DFT results

| Compound | Symmetry | measured | Method | Remark | Magnetic moment [μB per atom] |
|---|---|---|---|---|---|
| Li3Fe2(PO4)3 | R-3 | - | r2SCAN+U | - | 0.0 |
| Mn3NSn | Cmcm | Mn3NSn (perovskite, Pm-3m): saturation moment per atom 0.396 μB (ferromagnetic, per Mn atom) | r2SCAN | - | 0.0 |
| BiW | P-4m2 | - | r2SCAN+rVV10 | - | 0.0 |
| BaLaN3Sn2 | P1 | - | r2SCAN | - | 0.0 |
| AgMoSi2 | P21/m | - | r2SCAN | - | 0.0 |
| Al2Ge | Imma | - | r2SCAN | - | 0.0 |
| Co3Cu2O5 | C2/m | - | r2SCAN+U | - | 0.0 |
| CoO6PdZr | P312 | - | r2SCAN+U | - | 0.0 |
| K7Nb4Se12 | P-62m | - | r2SCAN+rVV10 | the magnetic order is undecided | 0.1 |
| NiO4Sc2 | Pnma | - | r2SCAN+U | the magnetic order is undecided | 0.0 |
| AlFeLa | P4/nmm | - | r2SCAN+rVV10 | - | 0.0 |
| rhombohedral Bi | R-3m | - | r2SCAN+rVV10 | - | 0.0 |
| AuNbSn2 | Amm2 | - | r2SCAN | - | 0.0 |
| In2MnV | P4/mbm | - | r2SCAN | - | 0.0 |
| H6PrY3 | R-3m | - | r2SCANh | 4f moments left out; the magnetic order is undecided | 0.0 |
| Ba2CuSe3 | Amm2 | - | r2SCAN | - | 0.0 |
| beryllium oxide | Fdd2 | - | r2SCAN | - | 0.0 |
| Fe2Ga2Te5 | R-3m | - | r2SCAN | - | 0.0 |
| molybdenum(V) sulfide | Cmcm | - | r2SCAN+rVV10 | - | 0.0 |
| AlGaPt | P4/nmm | - | r2SCAN | - | 0.0 |
| Cs3Pb4Pd | Pmmn | - | r2SCAN | - | 0.0 |
| GeTe4Y2 | Imma | - | r2SCAN+rVV10 | - | 0.0 |
| Ca3Rh4Sn13 | Pm-3n | - | r2SCAN | - | 0.0 |
| InScSe3 | P3m1 | - | r2SCAN+rVV10 | - | 0.0 |
| tetragonal zirconia | - | - | r2SCAN+rVV10 | - | 0.0 |
| Al5BBe19Fe5 | R3m | - | r2SCAN | - | 0.0 |
| Cl3LiSTi | P2/m | - | rev-vdW-DF2 | - | 0.0 |
| Fe2GaCrO6 | Cm | - | r2SCAN | - | 0.3 |
| N2SiSr | Cmce | - | SCAN | - | 0.0 |
| CuRuO5 | P-1 | - | r2SCAN+rVV10 | - | 0.2 |
| ZnAl2S4 | Pc | - | r2SCANh | - | 0.0 |
| Cu2IrO4 | Imma | - | r2SCAN | - | 0.1 |